Simulation summary

the Cl2-induced oxidation in water of the Ge–Si linkage in a Ge(SiH3)(OH)2–SiH3 cluster representing SiGe (3 further explicit waters, etchant at 1 mol/L, one-step oxidation) was studied in PBE0-D3(BJ)/SMD//B3LYP-D4 (remark: this method missed its lab check), where its reactant-complex free energy at 25 °C, referenced to the free reactants equals 13.4 kJ/mol, its ΔGTS vs. isolated reactants (Ge–Cl + Si–Cl formation, Ge–Si + Cl–Cl scission, T = 25 °C) equals 55.4 kJ/mol and its Gibbs energy ΔG of the post-reactive complex relative to the reactants at infinite separation (25 °C) equals -348.3 kJ/mol.
the wet chemical oxidation of the Ga-As bond in GaAs (cluster model Ga(OH)2(H2O)-AsH2) by HO2⁻ in water (3 further explicit waters, etchant at 1 mol/L, multistep oxidation) was studied in r2SCAN-D4/SMD//B3LYP-D4 (remark: this method missed its lab check; includes the metal's uptake of water; the metal may hold too few waters), where its reactant-complex free energy at 25 °C, referenced to the free reactants equals -48.5 kJ/mol, its Gibbs energy of the first transition state relative to the separated reactants (As-O forms, O-O breaks and 2 H transfers, 25 °C) equals 2.5 kJ/mol, its Gibbs energy of the first intermediate relative to the separated reactants (with the bond whole and no new group other than water on the metal after the oxidant has split, 25 °C) equals -298.7 kJ/mol, its Gibbs free energy change ΔG on going from the separated reactants to the second TS (Ga–O bond formation) at 25 °C equals -270.6 kJ/mol, its Gibbs energy of the second intermediate relative to the separated reactants (with the bond whole and a new group other than water on the metal after the oxidant has split, 25 °C) equals -277.5 kJ/mol and its G_rel of TS3 (breaking Ga···As bond, 2 H transfers, zero at separated reactants, 25 °C) equals -267.8 kJ/mol.
Within r2SCAN-D4/SMD//B3LYP-D4, the aqueous cleavage of the Si-N bond of SiF-NH at a corner of the cage Si4(NH)6, whose other corners bear H (a cluster model of silicon nitride) by HF (3 further explicit waters, etchant at 1 mol/L, associative path) (remark: this method missed its lab check) is found to have a reactant-complex free energy at 25 °C, referenced to the free reactants of 11.7 kJ/mol, an activation free energy from the separated reactants to the first transition state (Si–F bond formation) at 25 °C of 30.5 kJ/mol, a G(first intermediate, adduct) − G(separated reactants) at 25 °C of -51.3 kJ/mol, a ΔG(IM2) relative to isolated reactants (adduct, T = 25 °C) of -47.2 kJ/mol and a Gibbs energy ΔG of the post-reactive complex relative to the reactants at infinite separation (25 °C) of -126.3 kJ/mol.
the aqueous cleavage of the Si-C bond of Si(OH)3-C2H5 (a cluster model of a low-k film, as made or after a plasma) by F⁻ (3 further explicit waters, etchant at 1 mol/L, associative path) was studied in r2SCAN-D4/SMD//B3LYP-D4 (remark: this method missed its lab check), where its reactant-complex free energy at 25 °C, referenced to the free reactants equals 8.8 kJ/mol, its activation free energy from the separated reactants to the first transition state (Si–F bond formation) at 25 °C equals 56.3 kJ/mol, its G(adduct intermediate) − G(separated reactants) at 25 °C equals 48.8 kJ/mol, its Gibbs free energy change ΔG on going from the separated reactants to the second TS (Si–C scission and hydrogen transfer) at 25 °C equals 154.0 kJ/mol and its Gibbs energy ΔG of the post-reactive complex relative to the reactants at infinite separation (25 °C) equals -76.5 kJ/mol.
Within r2SCAN-D4/SMD//B3LYP-D4, aqueous-phase Si–H hydrolysis by H2O in the SiH2(SiH3)-H cluster model of Si (3 further explicit waters, in pure water, direct path with no adduct) (remark: this method missed its lab check) is found to have a reactant-complex free energy at 25 °C, referenced to the free reactants of 19.5 kJ/mol, a transition-state Gibbs energy with respect to the separated reactants at 25 °C (Si-O bond forming, Si-H bond breaking, 4 hydrogen transfers) of 111.9 kJ/mol and a Gibbs energy ΔG of the post-reactive complex relative to the reactants at infinite separation (25 °C) of -36.7 kJ/mol.
the aqueous oxidation of the Si-Si bond of Si(SiH3)2(OH)-SiH3 (a cluster model of silicon) by H2O2 with H3O⁺ (3 further explicit waters, etchant at 1 mol/L, its parts already together, one-step oxidation) was studied in r2SCAN-D4/SMD//B3LYP-D4 (remark: this method missed its lab check), where its reactant-complex free energy at 25 °C, referenced to the free reactants equals 12.5 kJ/mol, its Gibbs energy of the transition state relative to the separated reactants (2 Si-O bonds form, Si-Si breaks, O-O breaks and 3 H transfers, 25 °C) equals 66.6 kJ/mol and its Gibbs energy ΔG of the post-reactive complex relative to the reactants at infinite separation (25 °C) equals -502.7 kJ/mol.
the reaction of the F⁻ anion with the silicon nitride model compound Si(NH2)F2-N(SiH3)2 to break the Si–N bond under aqueous conditions (3 further explicit waters, etchant at 1 mol/L, associative path) was studied in LC-ωPBE-D3(BJ)/SMD//B3LYP-D4 (remark: this method missed its lab check), where its reactant-complex free energy at 25 °C, referenced to the free reactants equals 28.8 kJ/mol, its activation free energy from the separated reactants to the first transition state (Si–F bond formation) at 25 °C equals 48.4 kJ/mol, its G(first intermediate, adduct) − G(separated reactants) at 25 °C equals -6.1 kJ/mol, its free energy of the second transition state (Si-O bond formation with 2 hydrogen transfers) with respect to the isolated reactants at 25 °C equals 52.0 kJ/mol, its ΔG(IM2) relative to isolated reactants (adduct, T = 25 °C) equals -33.8 kJ/mol and its free energy of adduct intermediate IM3 with respect to the isolated reactants at 25 °C equals 27.5 kJ/mol.
the aqueous cleavage of the Si-N bond of Si(NH2)3-NH2 (a cluster model of silicon nitride) by HCl (3 further explicit waters, etchant at 1 mol/L, its parts already together, direct path with no adduct) was studied in DLPNO-CCSD(T)/CBS//B3LYP-D4 plus ωB97M-V/SMD solvation (remark: this method missed its lab check), where its reactant-complex free energy at 25 °C, referenced to the free reactants equals -39.6 kJ/mol, its transition-state free energy relative to infinitely separated reactants at 25 °C (Si–Cl bond forms as Si–N bond breaks) equals 9.0 kJ/mol and its Gibbs energy ΔG of the post-reactive complex relative to the reactants at infinite separation (25 °C) equals -60.9 kJ/mol.
the Br2-induced oxidation in water of the In–P linkage in an InCl2(H2O)–PH2 cluster representing InP (3 further explicit waters, etchant at 1 mol/L, multistep oxidation) was studied in ωB97M-V/C-PCM//B3LYP-D4 (remark: this method missed its lab check; includes the metal's uptake of water; the metal may hold too few waters), where its reactant-complex free energy at 25 °C, referenced to the free reactants equals 10.2 kJ/mol, its Gibbs energy of the intermediate relative to the separated reactants (with the bond whole and no new group other than water on the metal after the oxidant has split, 25 °C) equals -173.6 kJ/mol and its Gibbs energy ΔG of the post-reactive complex relative to the reactants at infinite separation (25 °C) equals -242.1 kJ/mol.
the aqueous cleavage of the In-O bond of In(OH)2(H2O)-OSn(OH)3 (a cluster model of an oxide of In, Ga, Zn or Sn, such as IGZO or ITO) by oxalic acid (3 further explicit waters, etchant at 1 mol/L, a path on which the metal first binds the new group) was studied in PBE0-D3(BJ)/SMD//B3LYP-D4 (remark: this method missed its lab check; includes the metal's uptake of water; the metal may hold too few waters; forms with a further bridge, which can be much lower, were left out), where its reactant-complex free energy at 25 °C, referenced to the free reactants equals -20.3 kJ/mol, its activation free energy from the separated reactants to the first transition state (In–O bond formation) at 25 °C equals 26.9 kJ/mol, its G(first intermediate) − G(separated reactants) at 25 °C (intermediate with the bond intact and a new non-water group on the metal) equals -57.8 kJ/mol, its ΔG(IM2) relative to isolated reactants (bond unbroken, new metal-bound group other than H₂O, T = 25 °C) equals -67.9 kJ/mol, its free energy of the third transition state (In-O bond breaking) with respect to the isolated reactants at 25 °C equals -19.5 kJ/mol and its Gibbs energy ΔG of the post-reactive complex relative to the reactants at infinite separation (25 °C) equals -30.3 kJ/mol.
the Si–H bond-breaking reaction of the model silicon cluster SiH(SiH3)2-H with H2F3⁻ in water (3 further explicit waters, etchant at 1 mol/L, associative path) was studied in r2SCAN-D4/SMD//B3LYP-D4 (remark: this method missed its lab check), where its reactant-complex free energy at 25 °C, referenced to the free reactants equals 28.6 kJ/mol, its Gibbs free energy of the first transition state (Si-F bond formation and 2 H transfers) relative to the separated reactants at 25 °C equals 65.3 kJ/mol, its G(adduct intermediate) − G(separated reactants) at 25 °C equals 62.4 kJ/mol, its ΔG‡ of TS2 measured from the separated reactants at 25 °C (Si–H scission and 2 H transfers) equals 64.1 kJ/mol and its Gibbs energy ΔG of the post-reactive complex relative to the reactants at infinite separation (25 °C) equals -36.0 kJ/mol.
the aqueous cleavage of the Si-N bond of Si(NH2)F2-NHSiH3 (a cluster model of silicon nitride) by HF2⁻ (3 further explicit waters, etchant at 1 mol/L, associative path) was studied in DLPNO-CCSD(T)/CBS//B3LYP-D4 plus ωB97M-V/SMD solvation (remark: this method missed its lab check), where its reactant-complex free energy at 25 °C, referenced to the free reactants equals 28.2 kJ/mol, its ΔG‡(TS1) vs. separated reactants (Si–F formation + H transfer, 25 °C) equals 36.3 kJ/mol, its G(first intermediate, adduct) − G(separated reactants) at 25 °C equals -3.1 kJ/mol, its Gibbs free energy of TS2 (2 H transfers) relative to the separated reactants at 25 °C equals 34.2 kJ/mol, its ΔG(IM2) relative to isolated reactants (adduct, T = 25 °C) equals -8.3 kJ/mol and its Gibbs energy ΔG of the post-reactive complex relative to the reactants at infinite separation (25 °C) equals -94.8 kJ/mol.
the aqueous cleavage of the Si-O bond of Si(OH)2-O in the ring Si(OH)2O(Si(OH)2O) (a cluster model of strained SiO2) by HF2⁻ (3 further explicit waters, etchant at 1 mol/L, associative path) was studied in r2SCAN-D4/SMD//B3LYP-D4 (remark: this method missed its lab check), where its reactant-complex free energy at 25 °C, referenced to the free reactants equals -12.3 kJ/mol, its activation free energy from the separated reactants to the first transition state (Si–F bond formation) at 25 °C equals 6.2 kJ/mol, its G(adduct intermediate) − G(separated reactants) at 25 °C equals -48.2 kJ/mol, its free energy of the second transition state (Si–O bond breaking and hydrogen transfer) with respect to the isolated reactants at 25 °C equals -46.9 kJ/mol and its Gibbs energy ΔG of the post-reactive complex relative to the reactants at infinite separation (25 °C) equals -111.2 kJ/mol.
Within PBE0-D3(BJ)/SMD//B3LYP-D4, the cleavage of the Ti–O bond of the titanium silicate cluster model Ti(OH)3-OSi(OH)3 by OH⁻ in water (3 further explicit waters, etchant at 1 mol/L, hydrolysis) (remark: this method missed its lab check; includes the metal's uptake of water; the metal may hold too few waters; forms with a further bridge, which can be much lower, were left out) is found to have a reactant-complex free energy at 25 °C, referenced to the free reactants of -57.2 kJ/mol and a Gibbs energy ΔG of the post-reactive complex relative to the reactants at infinite separation (25 °C) of -35.3 kJ/mol.
Within ωB97M-V/C-PCM//B3LYP-D4, hydrolysis of the Si–Si bond in the SiGe cluster model SiH2(OH)-Si(GeH3)3 in aqueous solution (3 further explicit waters, in pure water, direct path with no adduct) (remark: this method missed its lab check) is found to have a reactant-complex free energy at 25 °C, referenced to the free reactants of 26.6 kJ/mol, a Gibbs energy of the first transition state relative to the separated reactants (Si-O forms, Si-Si breaks and 2 H transfers, 25 °C) of 93.6 kJ/mol, a relative Gibbs energy ΔG of the intermediate (bond cleaved, incoming group bound to the central atom, 25 °C, separated reactants as zero) of 64.5 kJ/mol and a Gibbs energy ΔG of the post-reactive complex relative to the reactants at infinite separation (25 °C) of -65.3 kJ/mol.
Within PBE0-D3(BJ)/SMD//B3LYP-D4, H3PO4-facilitated water attack on cluster-modeled SiGe (Ge(SiH3)(OH)2-SiH3) with Ge-Si bond rupture in an aqueous medium (3 further explicit waters, etchant at 1 mol/L, direct path with no adduct) (remark: this method missed its lab check) is found to have a reactant-complex free energy at 25 °C, referenced to the free reactants of 1.3 kJ/mol, a G_rel(TS1) for Ge-O formation, Ge-Si scission and H transfer (T = 25 °C, separated reactants = 0) of 165.0 kJ/mol, a relative Gibbs energy ΔG of the intermediate (bond cleaved, incoming group bound to the central atom, 25 °C, separated reactants as zero) of 152.4 kJ/mol, a ΔG(separated reactants → TS2) at 25 °C (H transfer) of 167.4 kJ/mol and a Gibbs energy ΔG of the post-reactive complex relative to the reactants at infinite separation (25 °C) of 6.4 kJ/mol.